Simulation summary

| Compound | Theory | Remark | Φm of the separated electrode [eV] | Unrelaxed Wad [J/m²] |
|---|---|---|---|---|
| crystalline Rh3Zr on amorphous Al2O3 with 2 O/nm² between them | DFT-r2SCAN | a learned potential made the glass | 4.331 | 2.742 |
| crystalline Ir3Pt on amorphous HfSiO4 with 4.5 O/nm² between them | DFT-r2SCAN | a learned potential made the glass | 6.060 | 0.819 |